compound & space group & system & theory & magnetic moment [μB/atom] \\
\hline
Hf₂VNbO₈ & No. 25 & - & DFT-PBEsol & 0.16 \\
Co2Si & Fm-3m & spins alternating (110) planes & DFT (LDA) & 0.00 \\